Computed values

Ti2ZnGe [I4/mmm] | r2SCAN | electronic density of states near the Fermi level (within about 0.2 eV): 0.620 states/eV per atom | average vF: 3.801 10⁵ m/s | unscreened plasma energy averaged over polarisation directions: 4.239 eV | ωp (basal plane): 4.383 eV | ωp ∥ c: 3.937 eV | directionally averaged resistivity–mean free path product: 11.79 10⁻¹⁶ Ω m²
β-mercury(II) sulfide [F-43m], +3% biaxial strain in the (001) plane | r2SCAN | softest optical mode frequency at q = 0 (negative if unstable): 135.1 cm-1
SrCaFe4Ge4 (strontium calcium iron germanide) [Cmmm] | optB88-vdW (remark: doubtful: it includes the strain energy of another functional's geometry) | heat of formation: -0.3 eV/atom
barium metaantimonate [P4/mmm], -1% biaxial strain in the (001) plane | MS1 | electronic density of states near the Fermi level (within about 0.2 eV): 0.225 states/eV per atom | strain-induced change in total energy: 3.145 meV/atom | mean in-plane stress (negative in compression): -3.330 GPa